First-principles data

## alpha-quartz silicon dioxide, substitutional Y impurity at the Si site (YSi), charge 0, spin 1/2, about C1 symmetry, nucleus: O with 2 Si at 1.60 to 1.61 Å, 2.6 Å from the atom with the most spin
HSE06 hybrid DFT results
¹⁷O Fermi contact term: -2.29 MHz
uniaxial hyperfine constant b of the oxygen-17 nucleus (A∥ = a + 2b): -8.81 MHz
¹⁷O quadrupole coupling constant: -5.25 MHz
EFG asymmetry (Vxx − Vyy)/Vzz: 0.45
net unpaired spin inside the atomic Voronoi polyhedron: 0.045 electrons
l = 0 projected spin population in the atom's PAW sphere: 0.001 electrons